Calculated properties

Crystal & Space group & Theory & Remark & Result \\
\hline
RuCrNb2 & Fm-3m & r2SCAN & - & density of states within about 0.2 eV of the Fermi energy 0.404 states/eV per atom; shear modulus (VRH average) 97.36 GPa; Young's modulus E in the Hill approximation 257.3 GPa; elastic stiffness c11 451.3 GPa; elastic stiffness c12 134.5 GPa; elastic stiffness c44 69.52 GPa \\
CuRu2Ta & Fm-3m & HSE06 & doubtful: it includes the strain energy of another functional's geometry & formation enthalpy -0.2 eV per atom \\